First-principles data

With HSE06, we obtain for the (100) surface of YFeB [P4/nmm] (12.3 Å film) (remark: doubtful) a work function φ of 3.5 eV.
Calculations on the (10-10) ZnMo2 surface [P-3m1] (7.7 Å film) with r2SCAN+D3(BJ) yield a work function φ of 3.8 eV.
Calculations on an As atom occupying a Se lattice site (next to 3 Al) in a sheet of AlInSe3 (2.78% As) with GGA-PBEsol (remark: doubtful) yield a work function φ of 6.2 eV.
With r²SCAN, we obtain for the (100) surface of IrPdGe2 [Pmn21] (3.6 Å film) a work function φ of 4.8 eV.